Computed values

We ran r2SCAN meta-GGA on YAg2ScS4 (space group P2/m) and found that its electron band mass is 1.40 mₑ. When Sr3ScAl2O8 (space group C2/c) is calculated with r2SCAN meta-GGA, the electron band mass is 3.90 mₑ. We ran r2SCAN meta-GGA on lead bismuth oxybromide (space group Cmcm) and found that its electron band mass is 0.33 mₑ. When Sm2MnTiO6 (space group P21/c) is calculated with r2SCAN+U, the electron band mass is 2.70 mₑ. We ran r2SCAN+rVV10 on C14H12N4O3S (space group P21) and found that its electron band mass is 22.00 mₑ. When SrBiGaO5 (space group C2/c) is calculated with r2SCAN meta-GGA, the electron band mass is 0.40 mₑ. When Li2Zr2Ir2SnGe (space group P-4m2) is calculated with r2SCAN meta-GGA, the electron band mass is 1.80 mₑ. We ran r2SCAN+rVV10 on KIn2Br3 (space group I4/mmm) and found that its electron band mass is 0.35 mₑ. When BaNb2Xe5F22 (space group Fmmm) is calculated with r2SCAN meta-GGA, the electron band mass is 1.70 mₑ. When Cs2RbIrO4 (space group I-4m2) is calculated with r2SCAN meta-GGA, the electron band mass is 2.20 mₑ. When NaTaOCl4 (space group C2) is calculated with r2SCAN+rVV10, the electron band mass is 1.50 mₑ. When SrEuTcH6 (space group F-43m) is calculated with r2SCAN meta-GGA, the electron band mass is 15.00 mₑ.